Task: estimate the r2SCAN+D3(BJ) result for VNbW$_2$O$_{10}$ in P4mm.
Answer: max. atomic spin moment m$_s$ 0.681 μ_B

Q: What does BEEF-vdW give for Rb$_2$AgCrCl$_6$ in Fm$\bar{3}$m?
A: The max. atomic spin moment m$_s$ is 2.911 μ_B.

Q: What does DFT (r2SCAN) give for LiCrSe$_2$ (10$\bar{1}$0) in P$\bar{3}$m1 (9.5 Å film)?
A: The max. atomic spin moment m$_s$ is 3.085 μ_B.

Q: What does DFT (PBEsol) give for Ba$_2$MnB$_2$O$_6$ (100) in C2/m (12.5 Å film) (remark: not the ground state)?
A: The max. atomic spin moment m$_s$ is 4.286 μ_B.

Q: What does HSE06+D3(BJ) give for ZrVI$_6$ in P$\bar{3}$1m (remark: not the ground state)?
A: The max. atomic spin moment m$_s$ is 2.587 μ_B.

Q: What does LDA+U+SOC give for a sheet of UO2Br in Cmcm (1 layer) (remark: doubtful: differences from other cells or methods may come from unequal k-meshes, smearings or other settings)?
A: The max. atomic spin moment m$_s$ is 0.455 μ_B and the maximum absolute local orbital moment is 1.285 μ_B.

Q: What does TASK give for Mo$_4$CoGaSe$_5$S$_3$ in Cm?
A: The max. atomic spin moment m$_s$ is 1.571 μ_B.

Q: What does hybrid DFT (HSE06) give for Ba$_4$MgCuGe$_4$O$_{14}$ in P$\bar{4}$?
A: The max. atomic spin moment m$_s$ is 0.773 μ_B.

Task: estimate the DSH result for F substituting for O (4-fold site) in ScHf2NbO8 in C2 (1 in 16) (remark: doubtful: the result may have an error that comes from the set-up or the analysis).
Answer: max. atomic spin moment m$_s$ 0.572 μ_B

Q: What does DFT (r2SCAN) give for a substitutional niobium impurity at the copper site in 2H-ScCuO$_2$ in P6$_3$/mmc (1 in 8) (remark: doubtful: differences from other cells or methods may come from unequal k-meshes, smearings or other settings)?
A: The max. atomic spin moment m$_s$ is 0.835 μ_B.

Q: What does DFT (r2SCAN) give for a neutral boron-site vacancy in Ca$_3$BPO$_3$ in P6$_3$/mmc (48-atom cell)?
A: The max. atomic spin moment m$_s$ is 0.631 μ_B.

Task: estimate the DFT (r2SCAN) result for Ga2MnWO8 in Cmmm, #65.
Answer: max. atomic spin moment m$_s$ 2.602 μ_B

Task: estimate the PBEsol+SOC result for perovskite InCrO$_3$ (001) (7.7 Å film) (remark: not the ground state).
Answer: max. atomic spin moment m$_s$ 2.757 μ_B and maximum absolute local orbital moment 0.040 μ_B

Q: What does PBEsol+U give for Fe$_2$Nb$_2$O$_7$ (110) in C2/m (10.0 Å film)?
A: The max. atomic spin moment m$_s$ is 3.707 μ_B.

Task: estimate the N12 result for a substitutional yttrium impurity at the magnesium site in wurtzite-derived Mg$_2$PN$_3$ (1 in 16) (remark: doubtful: differences from other cells or methods may come from unequal k-meshes, smearings or other settings).
Answer: max. atomic spin moment m$_s$ 0.380 μ_B

Q: What does r2SCAN+rVV10 give for LaCrS3 in Pnma?
A: The max. atomic spin moment m$_s$ is 2.883 μ_B.